{"compound": "3C-SiC", "space_group": "F-43m", "system": "Br_{C}, +1 charge state, 1 × 10²⁰ defects per cm³, excluding phonon scattering by free carriers", "method": "r²SCAN + T-matrix and Boltzmann transport", "remark": "this method missed its lab check on dopants that give free carriers", "average defect scattering rate of 2 THz phonons from mass contrast alone [ns⁻¹]": 0.45, "average defect scattering rate of 3 THz phonons from mass contrast alone [ns⁻¹]": 3.1, "average defect scattering rate of 4 THz phonons from mass contrast alone [ns⁻¹]": 16, "average defect scattering rate of 6 THz phonons from mass contrast alone [ns⁻¹]": 260, "average defect scattering rate of 8 THz phonons from mass contrast alone [ns⁻¹]": 110, "average defect scattering rate of 12 THz phonons from mass contrast alone [ns⁻¹]": 63}
{"compound": "a-InGaO (In:Ga = 3:1)", "system": "metal with a share of the trapped electrons at interstitial H (charge -1; with two electrons trapped on metals)", "method": "LAK ΔSCF on r²SCAN geometries", "remark": "not checked against measurements; a learned potential made the glass; some sites may ionize in a larger cell; some sites aren't minima in HSE06; some sites include a lasting rearrangement of the glass; most sites are probably less stable than at charge +1", "1σ of the Ga 2p CLS (N = 8 sites with Ga as that atom) [eV]": 0.28}
{"compound": "a-GaZnO (Ga:Zn = 1:1)", "system": "O atom (bonded to 2 Ga and 1 Zn; to 3 Ga and 1 Zn without the defect; 3.05 Å from the defect) at an O vacancy (charge 0; the missing O was bonded to 2 Ga and 1 Zn; nearest metals Ga at 1.2 Å, Ga at 1.7 Å, Zn at 2.7 Å, Ga at 3.1 Å and Zn at 3.3 Å)", "method": "HSE06 on r²SCAN geometries", "remark": "such values missed their lab check; a learned potential made the glass", "¹⁷O C_Q [MHz]": 4.39}
{"compound": "substitutional P at the Al site of the Σ5 (210)[001] symmetric tilt grain boundary in CsCl-type RuAl", "system": "1 solute atom per 1.19 nm²", "method": "r2SCAN", "remark": "not checked against measurements; the host has moments that may be an artifact", "effect of solute on work of separation, per solute atom, Rice-Wang (positive = cohesion-enhancing, negative = embrittling), ground-state solute site on either fracture surface [eV]": 0.24, "ΔW_sep per unit area with the solute on its preferred fracture surface, at the most stable site [J m⁻²]": 0.03, "E_seg^FS (substitutional in bulk RuAl → lowest-energy site on either fracture surface, negative = bound) [eV]": -0.60}
{"compound": "gaseous ZrHF3", "system": "name: trifluorohydridozirconium", "method": "G0W0@ωB97X-D3(BJ)//ωB97X-D3(BJ)", "remark": "not checked against measurements", "IE of occupied level 7, numbered from the top with degenerate levels merged [eV]": 39.5}
{"compound": "gaseous BiF4", "system": "name: bismuth tetrafluoride", "method": "binary-encounter-Bethe (BEB) theory on Hartree-Fock orbitals with an ωB97M-V threshold", "remark": "this method missed its lab check; its ionization threshold is unsure", "peak total electron-impact ionisation cross-section [Å²]": 6.84}
{"compound": "a-InGaO (In:Ga = 1:2)", "system": "O atom (bonded to 1 In and 2 Ga at 1.90 to 2.07 Å), pristine, quenched model 8", "method": "HSE06 on r²SCAN geometries", "remark": "such values missed their lab check; a learned potential made the glass", "¹⁷O C_Q [MHz]": 4.46}
{"compound": "baddeleyite (ZrO2)", "system": "La_{Zr}-Ta_{Zr}, charge -1, spin 1/2, about C1 symmetry, nucleus: O with 1 Ta at 2.04 Å and 2 Zr at 2.10 to 2.15 Å, 2.04 Å from the atom with the most spin", "method": "HSE06", "isotropic ¹⁷O HFCC [MHz]": 3.88, "electron–nuclear dipolar coupling constant T for ¹⁷O (A∥ = A_iso + 2T) [MHz]": -2.91, "nuclear quadrupole coupling constant of ¹⁷O [MHz]": -1.77, "EFG asymmetry (Vxx − Vyy)/Vzz": 0.72, "net unpaired spin inside the atomic Voronoi polyhedron [electrons]": 0.031, "s-projected spin magnetization within the atom's PAW sphere [electrons]": -0.001}